Computed values

- wolframite-type scandium tantalate: PBEsol average Sc-site bond length (8 nearest neighbors) 2.381 Å